Computed values

Calculations on the reaction cyclo[C(CH2CH3)CH2CH2CH2CH2CH2]* → cyclo[C(CH2CH3)CH2CH2CH2CH2CH]* + H* on Ru(10-11) with harmonic transition-state theory on rev-vdW-DF2 (remark: this method missed its lab check on barriers) yield a log10 k_fwd (s⁻¹) at 200 °C of 12.8, a log10 k_fwd (s⁻¹) at 300 °C of 12.9, a log10 k_fwd (s⁻¹) at 400 °C of 13.0 and a log10 of the reverse rate constant in s⁻¹ at 300 °C, per site at unit coverages of 5.8.
With harmonic transition-state theory on RPBE//rev-vdW-DF2, we obtain for the reaction Si2H6* → SiH3SiH2* + H* on Mo(110) precovered with 7.1 F per nm² (1.12 nm² cell) (remark: the layer rearranges into a higher form than its reference, and a lower one may exist; an adsorbate has partly split; an adsorbed state may be short-lived; it may split as it lands; the barrier may be far too high, as the path may not begin at the reactant's lowest pose) a log10 k_fwd (s⁻¹) at 200 °C of 8.9, a log10 k_fwd (s⁻¹) at 300 °C of 9.8 and a log10 k_fwd (s⁻¹) at 400 °C of 10.4.
Calculations on the reaction Rh(CH2CHCHCH2)(Cp)* + O* → Rh(CH2CHCHCH)(Cp)* + OH* on Rh(111) with harmonic transition-state theory on optB88-vdW//rev-vdW-DF2 (remark: the same calculation in rev-vdW-DF2 missed its lab check on barriers) yield a log10 k_fwd (s⁻¹ per site, unit coverages) at 200 °C of -2.1, a log10 k_fwd (s⁻¹ per site, unit coverages) at 300 °C of 0.5, a log10 k_fwd (s⁻¹ per site, unit coverages) at 400 °C of 2.3 and a log10 of the reverse rate constant in s⁻¹ at 300 °C, per site at unit coverages of -2.8.